Q: What does PBEsol give for delafossite copper aluminum oxide (No. 166) (+1.6% biaxial strain in the (0001) plane)?
A: The strain-induced change in total energy is 4.965 meV/atom and the avg. in-plane stress (+ = tension) is 5.181 GPa.

Q: What does GW (G0W0@LDA) give for cubic zinc sulfide?
A: The calculated minimum direct band gap is 3.438 eV.
Experiment gives it a band gap of 3.6 eV (sphalerite).